Simulation summary

When the band of the O-H stretch of hydrogen-bonded OH bonded to Si (one mode per cell) at the reacting site after the step O-H* + O-Si(nPr)Cl2* → (O)2Si(nPr)Cl* + HCl (earlier: Si(nPr)Cl3 binds at O-H and loses Cl as HCl) on amorphous SiO$_{2}$ surface model (OH coverage = 4.1 nm⁻²) (cell area 1.5 nm²) is calculated with r2SCAN+rVV10 (remark: such values missed their lab check in r2SCAN+rVV10; one small patch, and a learned potential made the glass; the product may have lower forms), the band position (harmonic approximation) is 3656 cm^-1 and the harmonic wavenumber ν̃ of the deuterated analogue (D instead of H) is 2663 cm^-1.
We ran r2SCAN+rVV10 on a gain peak (mostly the O-H stretch of weakly hydrogen-bonded OH bonded to Ga) in the infrared difference spectrum (after less before, reacting groups only, field normal to the surface, 20 cm-1 line width) of the step O-ZrCl3* + H2O → O-ZrCl2(OH)* + HCl (earlier: ZrCl4 binds at O-H and loses Cl as HCl) on amorphous InGaZnO$_{4}$ surface model (OH coverage = 6.9 nm⁻²) (cell area 1.2 nm²) (remark: such values missed their lab check in r2SCAN+rVV10; one small patch, and a learned potential made the glass; other bonds also changed, which the equation doesn't show; the product may have lower forms) and found that its band position (harmonic approximation) is 3721 cm^-1.
When the band of the antisymmetric Si-O stretch of O bonded to two Al and Si (mixed with the rock of CH3 bonded to Si; one mode per cell) at the reacting site after the step O-H* + O-SiMe2(NMe2)* → (O)2SiMe2* + HNMe2 (earlier: SiMe2(NMe2)2 binds at O-H and loses NMe2 as HNMe2) on hydroxyl-covered (0001) face of alpha-Al$_{2}$O$_{3}$ with 15.3 bridged OH groups/nm² (cell area 1.4 nm²) is calculated with GGA-PBEsol (remark: such values missed their lab check in r2SCAN+rVV10; the product may have lower forms), the band position (harmonic approximation) is 863 cm^-1.
When the band of the bend of GeH bonded to three Si (2 modes per cell) at the reacting site after the step H2O(g) → OH* + H* (at neighbouring atoms of two dimers in one row (bare Ge and bare Ge)) on clean Si(001)-2×1 (2.4 nm² cell) is calculated with GGA-PBEsol (remark: the product may have lower forms), the intensity-weighted ⟨ν̃_harm⟩ is 533 cm^-1.
When a carbon–carbon defect pair ($\mathrm{C_{O}}$–$\mathrm{C_{O}}$) in ferroelectric orthorhombic HfO$_{2}$ (charge +4, at a 4-fold site of O, C1 symmetry, local vibrational mode: the 2nd highest of 4) is calculated with RPBE at r2SCAN's lattice (remark: its lab check passed, but had no case like this), the harmonic wavenumber ν̃ is 1076 cm^-1.
We ran rev-vdW-DF2 on the band of the symmetric N-H stretch of weakly hydrogen-bonded NH2 bonded to Hf and Si (one mode per cell) at the reacting site after the step N-H* + HfCl4 → N-HfCl3* + HCl on (0001) surface of β-Si$_{3}$N$_{4}$ bearing 6.0 NH$_{2}$ and 6.0 NH per square nanometer (cell area 1.5 nm²) (remark: such values missed their lab check in r2SCAN+rVV10; the product may have lower forms) and found that its band position (harmonic approximation) is 3349 cm^-1.